First-principles data

Q: What does MACE-MPA-0 (machine-learned potential) give for Bi2La3Sb in P-3m1, trigonal?
A: The GH is 30.61 GPa, the Hill-averaged Young's modulus is 75.76 GPa, the second-order elastic constant C11 is 87.92 GPa, the second-order elastic constant C12 is 25.16 GPa, the second-order elastic constant C13 is 33.43 GPa and the second-order elastic constant C33 is 73.29 GPa.